Simulation summary

[r²SCAN] Li3Ni4SnO8 (C2/m): maximum local magnetic moment = 1.60 μB, saturation magnetization = 0.24 T, absolute DOS spin polarization at EF = 100 %, energy change from FM to the most stable non-FM ordering = -83 meV per magnetic atom
[r²SCAN+U+rVV10] Na2Mn3Cl8 (R-3m) (remark: the magnetic order is undecided): maximum local magnetic moment = 4.50 μB, saturation magnetization = 0.00 T, energy change from FM to the most stable non-FM ordering = 0.0 meV per magnetic atom
[PBE] GdMoO4Cl (C2/m): maximum local magnetic moment = 6.82 μB, saturation magnetization = 0.00 T, energy change from FM to the most stable non-FM ordering = -1 meV per magnetic atom
[r²SCAN+U] YFeO3 (P63cm) (remark: the magnetic order is undecided): maximum local magnetic moment = 3.86 μB, saturation magnetization = 0.00 T, energy change from FM to the most stable non-FM ordering = -133 meV per magnetic atom [experimental value: YFeO3 (orthorhombic perovskite, Pnma): saturation magnetisation = 0.0106 T (293 K, canted magnetic structure)]